PBEsol run on NbRhCo4 (space group F-43m, no. 216) finished: lowest zone-centre optic mode frequency (negative when imaginary) = 101.5 1/cm
r²SCAN run on Ba3Cd3SbAs2H3 (space group R3, no. 146) finished: lowest zone-centre optic mode frequency (negative when imaginary) = 57.40 1/cm, mean electronic dielectric constant ε_∞ = 9.607, directionally averaged long-wavelength refractive index = 3.100
PBEsol run on lead(II) telluride (space group P63/mmc, no. 194) (remark: doubtful: the smearing may have much effect on the result) finished: lowest zone-centre optic mode frequency (negative when imaginary) = 32.47 1/cm
r²SCAN run on silicon (space group Ia-3, no. 206), biaxial ε_∥ = +1.5%, (110) plane (remark: doubtful: differences from other cells or methods may come from unequal k-meshes, smearings or other settings) finished: lowest zone-centre optic mode frequency (negative when imaginary) = 175.3 1/cm